| crystal | symmetry | system | theory | result |
|---|---|---|---|---|
| N<sub>3</sub>Cl | Cmc2<sub>1</sub> | - | HSE06+D3 | computed E<sub>g</sub> (direct) 3.931 eV |
| α-Bi<sub>2</sub>SeO<sub>5</sub> | Aem2 | +4.5% equibiaxial strain in (001), other strain components zero | r2SCAN+D3(BJ) | lowest optical-branch frequency at the BZ center (negative for an imaginary mode) 11.36 1/cm |
| V<sub>5</sub>Cu | Cmmm | - | rev-vdW-DF2 | near-Fermi-level density of states (DOS, window half-width ≈ 0.2 eV) 1.199 states/eV per atom |
| InAlPAs | R3m | +1% biaxial strain in the (0001) plane | PBEsol on HSE06 bands with spin–orbit coupling | electron mobility (directional average, 300 K) 2589 cm²/Vs; mean μ<sub>e</sub> in the strained plane at room temperature 2738 cm²/Vs; μ<sub>e</sub> at room temperature (⊥ strained plane) 2290 cm²/Vs; p-type carrier mobility at room temperature (orientational average) 127.1 cm²/Vs; average hole drift mobility in the plane of strain at room temperature 115.7 cm²/Vs |